Computed values

Al in Fm-3m, randomly placed Si atoms on Al sites, 5.8 per 100 lattice sites by PBEsol → shortest distance from Si to the nearest Si 2.91 Å, shortest distance from Si to the nearest Al 2.74 Å, shortest distance from Al to the nearest Al 2.75 Å
unsupported 6-cation-layer (001) slab cleaved from ferroelectric o-HfO2 (Pca21), polar axis c, 1×2 cell, with 2 × (OH⁻ added on the positive face and H⁺ added on the negative face), doped with 1 Y for Hf and 1 interstitial H per 52 Å² cell, dopants in the outermost cation layer at the polarization's positive face by r2SCAN on r2SCAN+rVV10 geometries (remark: the same calculation in r2SCAN+rVV10 missed its lab check; includes a lasting rearrangement of the host with the dopants in the middle) → segregation energy from the film's middle (negative if favorable) -1.274 eV per Y
aqueous GeF3-SiH3 + F⁻ reaction (Ge–Si cleavage, SiGe cluster model), associative pathway, 3 additional explicit waters, etchant concentration 1 mol/L by ωB97M-V/SMD//B3LYP-D4 (remark: this method missed its lab check; ωB97M-V's barriers for Ge and SiGe are far above those from measured etch rates) → Gibbs energy barrier at 25 °C (largest rise from the reactants or any minimum reached first) 160.0 kJ/mol, log10 of the Eyring rate per bond in s⁻¹ (25 °C, 1 mol/L of etchant) -15.2, log10 of the second-order Eyring rate constant per bond in L mol⁻¹ s⁻¹ (25 °C, dilute limit) -12.5
gas-phase reaction CH3C(CH2)NC(CH3)NC(CH3)CH3 → CH3C(CH2)NCNC(CH3)CH3 + CH3 by rev-vdW-DF2//PBE0-D3(BJ) (remark: not checked against measurements) → reaction enthalpy at 298 K 316.4 kJ/mol
hydroxylated (0001) surface of α-quartz SiO2 with 9.7 geminal Si-OH groups per nm², etch step (*O)2SiF2 + HBr(g) → (*O)SiBrF2 + *OH (HBr breaking the Si-O back bond), simulation box with 1.44 nm² in-plane area by transition-state theory on HSE06-D3(BJ)//r2SCAN+rVV10 with a ωB97M-V cluster correction (remark: r2SCAN+rVV10 missed its lab check on barriers) → log10 of the rate of crossing the barrier in s⁻¹ (from the gas at 1 Torr, per free site, 25 °C) -22.5, log10 of the rate of crossing the barrier in s⁻¹ (from the gas at 1 Torr, per free site, 250 °C) -12.2, log10 of the rate of crossing the barrier in s⁻¹ (from the gas at 1 Torr, per free site, 600 °C) -6.6, log10 of the rate constant of crossing the barrier in s⁻¹ (from the adsorbed state, 25 °C) -20.4, log10 of the rate constant of crossing the barrier in s⁻¹ (from the adsorbed state, 250 °C) -6.7, log10 of the rate constant of crossing the barrier in s⁻¹ (from the adsorbed state, 600 °C) 0.6
adsorbed-state conversion of Ti(NH)Cl into Ti(HCl)N on (100)-oriented TiN with nitrogen/titanium surface termination by harmonic transition-state theory on optB88-vdW//rev-vdW-DF2 (remark: the same calculation in rev-vdW-DF2 missed its lab check on barriers; probably too high; no saddle, and the path may rise further; a reactant or product has no intact minimum) → log10 of the forward rate constant in s⁻¹ (200 °C) -17.2, log10 of the forward rate constant in s⁻¹ (300 °C) -11.7, log10 of the forward rate constant in s⁻¹ (400 °C) -7.8
Ge(110)-H surface, reaction SnCl2(g) + H* → SnHCl2* (insertion in a surface bond) at a surface Ge atom, slab model with a 1.36 nm² lateral cell by transition-state theory on rev-vdW-DF2//r2SCAN+rVV10 (remark: not checked against measurements) → log10 of the rate of crossing the barrier in s⁻¹ (from the gas at 1 Torr, per free site, 300 °C) -6.8, log10 of the rate of crossing the barrier in s⁻¹ (from the gas at 1 Torr, per free site, 400 °C) -5.5, log10 of the rate of crossing the barrier in s⁻¹ (from the gas at 1 Torr, per free site, 500 °C) -4.6, log10 of the rate constant of crossing the barrier in s⁻¹ (from the adsorbed state, 300 °C) 0.0, log10 of the rate constant of crossing the barrier in s⁻¹ (from the adsorbed state, 400 °C) 1.8, log10 of the rate constant of crossing the barrier in s⁻¹ (from the adsorbed state, 500 °C) 3.2
Σ49 (9-14)[11-2] symmetric tilt grain boundary in bcc Ta by RPBE (remark: not checked against measurements; may depend on the cell's size) → work of separation 3.70 J/m²